Calculated properties

Q: What does ωB97X-D3(BJ) give for gaseous Htriaz⁻ (doublet, anion of: 1,3-diisopropyltriazene) (remark: more diffuse functions might bind the anion more; the ion is at best metastable)?
A: The highest Hirshfeld spin population on one N atom that bears no H is 0.45 and the Hirshfeld Nα − Nβ for the NH group is 0.04.